Computed values

At the r2SCAN level, Cr4SiSe8 (space group F-43m, #216) shows a share of the positive part of the expansion at 300 K that modes with a negative Grüneisen parameter cancel, by r2SCAN of 0.00 % and a mean linear thermal expansion at 300 K in the full quasi-harmonic approximation by r2SCAN of 11.0 10⁻⁶/K.

At the HSE06 level, HgZn2Te3 (space group Cc, #9) shows a theoretical least direct gap of 1.37 eV.

According to r²SCAN+rVV10, CaNiIn2 (space group Cmcm, #63) has a width of the hyperbolic range of photon energy of 0.00 eV, a chroma C* of 3, a lightness L* of 76, a redness a* of -1, a yellowness b* of -3 and a least plasma energy over polarisations of 3.73 eV.

At the HSE06 level, ordered Ge0.4375Si0.5625 (space group P1, #1) shows a formation energy of 0.01 eV per atom.

According to PBEsol, with HSE06's band energies, ottemannite Sn2S3 (space group Pnma) has an acoustic phonons' share of the holes' resistance, to the nearest 5% of 5 %, a momentum relaxation time of holes of 16 fs, a hole mobility from full matrix elements, along the best axis of 51 cm²/(V s), a size of the Seebeck coefficient with 10¹⁸ holes per cm³, by that model of 480 μV/K, a holes' density-of-states mass on HSE06's bands of 1.36 mₑ and a weighted hole mobility, the mobility times the density-of-states mass to the power 3/2 of 55 cm²/(V s).

According to HSE06+D3, ZrTeSe (space group P3m1, #156) has a magnetic moment of 0.00 μB per atom.

At the r²SCANh level, ordered Mg0.5Cd0.5SiP2 (space group I-4, #82) shows a theoretical least direct gap of 2.19 eV, a theoretical band gap with spin-orbit coupling of 2.18 eV, a density of 3.14 g/cm³ and an energy above competing phases of -2 meV/atom.

At the phonons at Γ and the response to a field (r²SCAN) level, Cs2Te (space group Pnma) shows a static permittivity, as AMSET was given it of 8.4 and a polar phonon's effective energy of 11 meV.

According to r²SCAN+rVV10, from the Fermi surface, Ba2RhAu (space group Amm2, #38) has a mean plasma frequency of 1.70 eV.

At the r2SCAN level, CuCrVS4 (space group Imma, #74) shows a largest atomic moment of 2.74 μB, a magnetisation of 0.39 T, a size of the spin polarisation at Fermi level of 80 % and a lead of parallel spins over the best other order of 25 meV per magnetic atom.

At the r2SCAN level, Sc3FeC4 (space group Immm, #71) shows a bulk modulus of 171 GPa.

According to isotropic Eliashberg theory in r²SCAN, Sc8Se3S4 (space group C2/m, #12) has a superconducting temperature by isotropic Eliashberg theory of 0.4 K.

According to r2SCAN, Pd2In3 (space group P-3m1, #164) has a width of the hyperbolic range of photon energy of 0.00 eV, a chroma C* of 3.4, a lightness L* of 81, a redness a* of 0.00, a yellowness b* of 3 and a least plasma energy over polarisations of 4.90 eV.

According to r2SCAN, In11S16 (space group P-4m2, #115) has a formation energy of -0.75 eV per atom.

At the r2SCAN level, the (10-1) NiTaO4 surface (space group P2/c, #13) shows a surface energy of 1.40 J/m².

According to r²SCAN+rVV10, ScSbS3 (space group Pnma) (temperature: 300) has a lattice thermal conductivity along c at 300 K by the Boltzmann equation in r2SCAN of 1.12 W/(m K).